Calculated properties

formula & symmetry & method & remark & result \\
\hline
calcium hydroxychloride & P6₃mc, #186 & DFT (r2SCAN) & signs depend on the cell's orientation & r33^el -0.60 pm/V; r51^el -0.06 pm/V; r13^el -0.06 pm/V \\
Zn₂GaTaN₄ & Pmn2₁, #31 & DFT (r2SCAN) & signs depend on the cell's orientation & r33^el 1.54 pm/V; r51^el -0.86 pm/V; r13^el -0.91 pm/V; r23^el -1.06 pm/V; r42^el -0.98 pm/V \\
BaBeSiO₄ & Cm, #8 & DFT (r2SCAN) & signs depend on the cell's orientation & r33^el -0.69 pm/V; r11^el -0.89 pm/V; r31^el 0.63 pm/V; r42^el 0.37 pm/V; r62^el 0.11 pm/V; r51^el 0.26 pm/V \\
Bi₃AlS₆ & Cmc2₁, #36 & r2SCAN and r2SCAN+rVV10 & signs depend on the cell's orientation & r42^el -1.01 pm/V; r23^el -1.02 pm/V; r33^el 1.24 pm/V; r51^el -0.84 pm/V; r13^el -0.80 pm/V \\